{"formula": "CH2C(C)CH2* → CH2C(C)CH* + H* on the Si-terminated tetragonal MoSi2(112) surface", "xc": "r2SCAN+rVV10//rev-vdW-DF2", "remark": "the same calculation in rev-vdW-DF2 missed its lab check; the surface itself rearranges", "activation barrier from the adsorbed reactant [eV]": 1.20}
{"formula": "bond scission in MoO(H2O)N* to give MoON* and H2O* on a β-Mo2N(001) slab terminated by Mo and N atoms", "xc": "optB88-vdW//rev-vdW-DF2", "remark": "the same calculation in rev-vdW-DF2 missed its lab check", "activation barrier from the adsorbed reactant [eV]": 0.56}
{"formula": "CH2CCH* → CHCCH* + H* on Mo(111)", "xc": "optB88-vdW//rev-vdW-DF2", "remark": "the same calculation in rev-vdW-DF2 missed its lab check", "activation barrier from the adsorbed reactant [eV]": 0.72}
{"formula": "reaction Rh(CO)2* → Rh(CO)* + CO* on Si-terminated MnP-type RhSi(011) (axes b < a < c)", "xc": "RPBE//rev-vdW-DF2", "activation barrier from the adsorbed reactant [eV]": 0.72}
{"formula": "the reaction cyclo[C(CCH)CCHCHCHCH]* → cyclo[CCCHCHCHCH]* + CHC* on Ru(10-15)", "xc": "RPBE//rev-vdW-DF2", "activation barrier from the adsorbed reactant [eV]": 1.30}
{"formula": "the reaction SiICH2CHCH2* → SiCH2CHCH2* + I* on Si-terminated NiSi2(111)", "xc": "optB88-vdW//rev-vdW-DF2", "remark": "the same calculation in rev-vdW-DF2 missed its lab check", "activation barrier from the adsorbed reactant [eV]": 0.18}
{"formula": "reaction Al(N(CH3)2)2(CH3)* → Al(N(CH3)2)2* + CH3* on Al-terminated Al3Ti(110)", "xc": "optB88-vdW//rev-vdW-DF2", "remark": "the same calculation in rev-vdW-DF2 missed its lab check", "activation barrier from the adsorbed reactant [eV]": 0.78, "energy of the transition state relative to the gas-phase reactant [eV]": -1.86}
{"formula": "CH3N(C)CH3* → CH3N(C)CH2* + H* on Co(0001)", "xc": "rev-vdW-DF2", "remark": "this method missed its lab check", "activation barrier from the adsorbed reactant [eV]": 1.19}
{"formula": "the reaction CH3CHCHCCH* → CH3CCHCCH* + H* on Al/Ir-terminated IrAl(110)", "xc": "r2SCAN+rVV10//rev-vdW-DF2", "remark": "the same calculation in rev-vdW-DF2 missed its lab check", "activation barrier from the adsorbed reactant [eV]": 0.77, "energy of the transition state relative to the gas-phase reactant [eV]": -2.47}
{"formula": "CH3C(O)NCH2* → CH3C(O)NCH* + H* on Rh(111)", "xc": "rev-vdW-DF2", "remark": "this method missed its lab check", "activation barrier from the adsorbed reactant [eV]": 0.73, "energy of the transition state relative to the gas-phase reactant [eV]": -1.74}
{"formula": "the reaction CH3CH2CH* → CH3CH2C* + H* on Ir(111)", "xc": "optB88-vdW//rev-vdW-DF2", "remark": "the same calculation in rev-vdW-DF2 missed its lab check; the saddle is mainly another motion than the bond's breaking", "activation barrier from the adsorbed reactant [eV]": 0.05}
{"formula": "SiHN(C(CH3)(NCH3))(CH3)* → Me-amd* + SiH* on the Si-terminated CoSi2(111) surface", "case": "Me-amd: N,N'-dimethylacetamidinate", "xc": "optB88-vdW//rev-vdW-DF2", "remark": "the same calculation in rev-vdW-DF2 missed its lab check", "activation barrier from the adsorbed reactant [eV]": 1.14}
{"formula": "reaction Ru(dmbd)(CO)2* → Ru(CO)2* + dmbd* on Al-terminated RuAl(100)", "case": "dmbd: 2,3-dimethylbutadiene", "xc": "r2SCAN+rVV10//rev-vdW-DF2", "remark": "the same calculation in rev-vdW-DF2 missed its lab check; the saddle is mainly another motion than the bond's breaking", "activation barrier from the adsorbed reactant [eV]": 0.94}
{"formula": "I atom transfer from adsorbed Al(C2H5)3I to the Al-terminated Al3Ta(110) surface, leaving Al(C2H5)3*", "xc": "optB88-vdW//rev-vdW-DF2", "remark": "the same calculation in rev-vdW-DF2 missed its lab check; only an estimate, as no saddle converged", "activation barrier from the adsorbed reactant [eV]": 0.29}
{"formula": "surface reaction Ni(C2H5)Cl_ads → NiCl_ads + C2H5_ads over Ni(111)", "xc": "r2SCAN+rVV10//rev-vdW-DF2", "remark": "the same calculation in rev-vdW-DF2 missed its lab check", "activation barrier from the adsorbed reactant [eV]": 0.62}
{"formula": "the reaction CH3C* → CH2C* + H* on Co/Si-terminated CoSi(100)", "xc": "rev-vdW-DF2", "remark": "this method missed its lab check", "activation barrier from the adsorbed reactant [eV]": 0.69}